1. Ge–H bond oxidation in GeH(GeH3)2-H (Ge cluster model) by aqueous HO2⁻, 1 further explicit water, etchant at 1 mol/L, one-step oxidation: ωB97M-V/C-PCM//B3LYP-D4 (remark: this method missed its lab check; with so few waters the separated reactants lie too high, so the etchant seems too reactive) relative Gibbs energy of the pre-reactive complex (25 °C, separated reactants as zero) 39.2 kJ/mol, Gibbs free energy of the product complex relative to the separated reactants at 25 °C -337.6 kJ/mol
2. the gas-phase dissociative electron attachment e⁻ + CMe → C + CH3⁻: PBE0-D3(BJ)//ωB97X-D3(BJ) (remark: not checked against measurements) thermodynamic threshold (T = 0 K) 3.91 eV
3. fluorinated monoclinic ZrO2(-111), with 18.0 F per nm², reaction ZrBr4* → Zr vacancy + ZrBr4(g) at a top Zr atom (originally bonded to already come out onto the surface, 6.4 Å from its site, and has 6 F), in a rebuilt form of the surface, 1.33 nm² cell: r²SCAN+rVV10 (remark: not checked against measurements; a state may be metastable; includes a rearrangement of the surface; the surface has many rebuilt forms, and lower ones may exist; the surface is metastable, as it has a lower form) etch product desorption energy 2.08 eV
4. La-doped wurtzite Al0.67Sc0.33N with La on 8.33% of cation sites, (0001) layer biaxially strained by -1%, one Al28Sc16La4N48 quasirandom cell, no configurational averaging: r²SCAN+rVV10 (remark: not checked against measurements) clamped static relative permittivity perpendicular to the c axis 11.23, static dielectric constant along c at fixed strain 14.61
5. a-InGaZnO4 at a low density of 5.24 g/cm³, In atom (bonded to 5 O; 2.53 Å from the defect) at an O vacancy (charge 0; the missing O was bonded to 1 In, 1 Ga and 1 Zn; nearest metals Zn at 1.6 Å, Ga at 1.8 Å, In at 2.5 Å, Zn at 2.6 Å and In at 3.1 Å): LAK on r²SCAN geometries (remark: such values missed their lab check, which had only other elements; a learned potential made the glass) indium-115 quadrupolar coupling C_Q -351 MHz
6. hexagonal GaN, point defect Mo_i: r²SCAN with HSE06 band edges (remark: a lower state may be missing; an unsure finite-size correction) zero-phonon energy for electron capture at a centre of charge +3 1.66 eV, Franck-Condon shift dFC for capture of an electron by a center of charge +3 0.58 eV, average phonon energy for electron capture in charge state +3 62 meV, lower limit on the Huang–Rhys factor for electron capture by a center of charge +3 9.4, classical NMP barrier (e⁻ capture, initial charge state +3) 0.50 eV, luminescence band width at 300 K for capture of an electron by the defect with charge +3 0.49 eV
7. gaseous ZrBr4, name: zirconium tetrabromide: ωB97M-V//ωB97X-D3(BJ) weight of Zr-centered 4d orbitals in the relaxed anion's excess-electron orbital 71 %, weight of Br-centered 4p orbitals in the relaxed anion's excess-electron orbital 18 %, proportion of the added electron's orbital lying outside the occupied shells of the free atoms at the optimized anion geometry 8 %, r_rms (added-electron orbital, anion at its optimized geometry) 1.7 Å
8. an adlayer of atomic I on Ni-terminated δ-Ni2Si(100) (axes b < a < c), 1.05 nm² cell: rev-vdW-DF2 (remark: at best metastable in rev-vdW-DF2; a forced packing, past saturation) work function of the adsorbate-covered surface at 8.6 per nm² 5.16 eV, adsorbate Bader charge, averaged over the adlayer, at 8.6 adsorbates/nm² -0.16 e
9. bond scission in a free Bi(OH)3 molecule to form Bi(OH)2 and OH: B2GP-PLYP-D3(BJ)//ωB97X-D3(BJ) (remark: not checked against measurements) D_0 3.37 eV
10. gas-phase reaction Lu(OMe)3 → Lu(OMe)2 + OMe: a collision-limit estimate on CCSD(T)//PBE0-D3(BJ) (remark: not checked against measurements) upper bound on log10(k∞/s⁻¹) at 200 °C -31.8, upper bound on log10(k∞/s⁻¹) at 300 °C -23.2, upper bound on log10(k∞/s⁻¹) at 400 °C -17.1
11. hydroxylated monoclinic ZrO2(-111) surface (4.5 bridging OH/nm²), Cl atom (in C3H7Cl2Si; bonded to Si, and to Zr of the surface; Cl-Si 2.25 Å, Cl-surface Zr 2.73 Å) of reacted Si(nPr)Cl3 (split into C3H7Cl2Si (on O and Zr) and Cl (on Zr)), 0.75 nm⁻² coverage: PBEsol ΔSCF on r²SCAN+rVV10 geometries (remark: its lab check passed, but had no case like this; other products may be lower) Cl 2p3/2 XPS binding energy referred to the vacuum level of the surface before adsorption and calibrated to a single measured peak 203.89 eV
12. bare Ru(0001), reaction AcOH → OAc* + H* (by O-H scission; AcOH = acetic acid), 1.01 nm² cell, gas at 10 Pa: transition-state theory on r²SCAN+rVV10 (remark: this method missed its lab check on sticking probabilities; assumes that the H is carried off; with estimated vibrations) common logarithm of the net per-site reaction rate in s⁻¹ at 150 °C, competition from other reactions ignored 4.5, common logarithm of the net per-site reaction rate in s⁻¹ at 250 °C, competition from other reactions ignored 4.5, common logarithm of the net per-site reaction rate in s⁻¹ at 350 °C, competition from other reactions ignored 4.4, common logarithm of the net per-site reaction rate in s⁻¹ at 450 °C, competition from other reactions ignored 4.4
13. gas-phase dissociative electron attachment e⁻ + MeCpH → C5H5⁻ (SMILES [C]1=CC=CC1) + CH3, parent molecule: 1-methylcyclopentadiene: ωB97M-V//ωB97X-D3(BJ) (remark: not checked against measurements) thermodynamic threshold (T = 0 K) 3.37 eV
14. a-In–Ga–Zn–O with cation ratio In:Ga:Zn = 1:1:4, O atom (bonded to 3 In and 1 Zn; 3.11 Å from the defect) at an O vacancy holding one H (charge -1; as H on metal; the missing O was bonded to 4 Zn; nearest metals Zn at 1.5 Å, Zn at 1.7 Å, In at 2.1 Å, Zn at 2.7 Å and Zn at 3.3 Å): r2SCAN meta-GGA (remark: such values missed their lab check; a learned potential made the glass; it may ionize in a larger cell; metals trap two of the electrons, and in HSE06 such forms are almost never as stable as charge +1) C_Q(¹⁷O) -2.23 MHz, η (EFG) 0.39
15. a-SiO2 (4.1 OH/nm²), reaction O-H* + Hf(OtBu)4 → O-Hf(OtBu)3* + tBuOH (Hf(OtBu)4 = tetrakis(tert-butoxo)hafnium) at a full inhibitor layer of acetic acid (bound by AcOH + OH* → C2H3O2* + H2O; 3.4 per nm²), simulation cell cross-section 1.45 nm²: ωB97M-V//r²SCAN+rVV10 (remark: not checked against measurements; an unconfirmed saddle; one patch of a glass that a learned potential made; the slab has a lower form) ETS relative to the separated reactants -0.63 eV, transition-state energy relative to the adsorbed state 0.72 eV
16. gaseous BCl(Me-amd), name: chloro(N,N'-dimethylacetamidinato)boron: ωB97M-V//ωB97X-D3(BJ) (remark: not checked against measurements) adiabatic ionisation potential (AIP) 5.34 eV
17. Br⁻ formation from gaseous RuCl3Br by electron-induced ion-pair dissociation, leaving RuCl3⁺: CCSD(T)//ωB97X-D3(BJ) (remark: not checked against measurements; some of this molecule's thresholds have a large triples correction; a ground state's spin is unsure) thermodynamic threshold (T = 0 K) 8.19 eV
18. the aqueous cleavage of the Si-O bond of SiH3-OSiH3 (a cluster model of hydrogen silsesquioxane) by HF, 3 further explicit waters, etchant at 1 mol/L, associative path: DLPNO-CCSD(T)/CBS//B3LYP-D4 plus ωB97M-V/SMD solvation (remark: this method missed its lab check) activation free energy at 25 °C (largest rise from the reactants or any earlier minimum) 64.6 kJ/mol, log10 of the pseudo-first-order Eyring rate constant per bond in s⁻¹ at 25 °C and 1 mol/L etchant 1.5
19. gas-phase dissociative electron attachment e⁻ + Si(O)Me2 → SiMe2 + O⁻: r²SCAN-D4//ωB97X-D3(BJ) (remark: not checked against measurements) thermodynamic threshold (T = 0 K) 5.26 eV
20. amorphous In-Ga mixed oxide with a molar In-to-Ga ratio of 2:1, In atom (neighbours O at 2.09, 2.10, 2.10, 2.18 and 2.24 Å; nearest metal Ga at 3.06 Å; 2.33 Å from the defect) at an O vacancy (charge +1; the missing O was bonded to 3 In; nearest metals In at 1.9 Å, In at 2.1 Å, In at 2.3 Å, In at 3.4 Å and In at 3.4 Å): LAK on r²SCAN geometries (remark: a learned potential made the glass; this form is never the stable one in HSE06) atomic s spin population ρs in the PAW sphere 0.001 electrons, α minus β p-electron population in the atom's PAW sphere -0.001 electrons, d spin density integrated over the atom's PAW sphere 0.001 electrons
21. a-In–Ga–Zn–O with cation ratio In:Ga:Zn = 3:1:1, O atom (bonded to 1 In and 3 Zn; to 1 In and 2 Zn without the defect; 2.64 Å from the defect) at interstitial H (charge -1; as H on metal; nearest metals Zn at 1.7 Å, In at 1.9 Å, Zn at 2.5 Å, Ga at 3.0 Å and In at 3.1 Å): HSE06 on r²SCAN geometries (remark: such values missed their lab check; a learned potential made the glass; usually not the lowest form at this charge) C_Q(¹⁷O) 4.27 MHz
22. amorphous Ga-Zn mixed oxide with a molar Ga-to-Zn ratio of 1:5, O atom (neighbours Zn at 1.88 Å (which has 2 O), Zn at 2.01 Å (3 O), Ga at 2.05 Å (5 O), Zn at 2.23 Å (4 O); 2.55 Å from the defect) at an O vacancy holding one H (charge 0; as H on metal; the missing O was bonded to 4 Zn; nearest metals Zn at 1.8 Å, Zn at 1.8 Å, Zn at 2.2 Å, Zn at 2.7 Å and Zn at 3.3 Å): r2SCAN meta-GGA (remark: a learned potential made the glass; it may ionize in a larger cell; this form is never the stable one in HSE06) atomic s spin population ρs in the PAW sphere 0.006 electrons, α minus β p-electron population in the atom's PAW sphere 0.058 electrons
23. (110) surface of molybdenum with a 2×1 superstructure of oxygen in threefold hollows at half-monolayer coverage, surface O atom (bonded to 3 Mo, and to Si of the adsorbate; 0.3 Å above the adsorbate-free surface's top heavy atom; one of 2 alike) beside reacted Si2Cl6 (split into Cl4Si2 (on O) and 2 × Cl (on Mo)), 0.89 nm⁻² coverage: r²SCAN ΔSCF on r²SCAN+rVV10 geometries (remark: its lab check passed, but had no case like this; other products may be lower) binding energy Eb of the oxygen 1s level with respect to the Fermi energy after calibration to one experimental line 531.74 eV
24. gas-phase ion-pair formation e⁻ + Ta(NtBu)(NEtMe)3 → Ta(NEtMe)3⁺ + NtBu⁻ + e⁻: r²SCAN-D4//ωB97X-D3(BJ) (remark: not checked against measurements) thermodynamic threshold (T = 0 K) 10.44 eV